Simulation summary

Compound  Symmetry  Case  Theory  Density of states within about 0.2 eV of the Fermi energy [states/eV per atom]
ZrTa2C3(1 0 0) slab  P21/m  16.6 Å film  DFT-PBEsol  0.302